When Co4Al3Ge in Pmmm is calculated with PET-OMat-S (machine-learned potential), the heat of formation is -0.5 eV atom⁻¹. When In3NaP2Te2 in P-4m2 is calculated with DFT-HSE06, the lowest Γ-point phonon frequency excluding acoustic modes (imaginary reported as negative) is 27.80 cm^-1. Experiment gives PbTe (Fm-3m) a band gap of 0.31 eV (direct). We ran TM on zinc-blende PbTe in F-43m and found that its theoretical electronic band gap is 0.5 eV. When AlMgIrTi in F-43m is calculated with PET-MAD-S 1.6 (machine-learned potential), the V/N is 15 Å³/atom. When ordered MgSe0.125S0.125Te0.75 in Pm (+2% uniaxial strain along [010], other dimensions held) is calculated with DFT-HSE06, the lowest Γ-point phonon frequency excluding acoustic modes (imaginary reported as negative) is 45.63 cm^-1. When GaRbH in R-3m (on the lattice of KGaH) is calculated with DFT-HSE06, the theoretical electronic band gap is 0.0 eV. We ran DFT-PBEsol on InGa5PSb5 in Pmm2 and found that its lowest Γ-point phonon frequency excluding acoustic modes (imaginary reported as negative) is 33.30 cm^-1, its mean phonon thermal conductivity κph at a temperature of 300 K is 8.944 W/mK and its average lattice thermal conductivity of the isotopically pure crystal at 300 K is 9.047 W/mK. We ran PBEsol+DMFT on MoZnN2 in P6_3/mmc (+0.75% biaxial strain in the (10-10) plane) and found that its largest persistent d-electron local moment in the paramagnet is 0.041 μB and its maximum instantaneous local moment of a d shell is 1.656 μB. We ran DFT-PBEsol on Ir2BaAs2 in I4/mmm and found that its C33 is 108.3 GPa, its C44 is 28.59 GPa, its direction-averaged Drude plasma frequency is 4.155 eV, its ab-plane unscreened plasma frequency is 4.008 eV, its intraband plasma energy for polarisation parallel to the c axis is 4.434 eV and its product of resistivity and electron mean free path, averaged over directions is 14.79 10⁻¹⁶ Ω m². When Ta2WNbC2 in Pm is calculated with DFT (LDA) (remark: doubtful: it includes the strain energy of another functional's geometry), the heat of formation is -0.5 eV atom⁻¹. We ran Stillinger-Weber (force field) on ordered Hg0.4Zn0.6S0.4Te0.6 in R3m (+0.5% biaxial strain in the (10-10) plane) and found that its energy relative to the unstrained structure is 0.392 meV per atom and its average in-plane stress (tensile positive) is 0.469 GPa. When Pb7Sn3 in C2/m (+2% biaxial strain in the (001) plane, other dimensions held) is calculated with DFT-r2SCAN (remark: without LO-TO splitting), the highest optical phonon frequency at Γ is 70 cm^-1.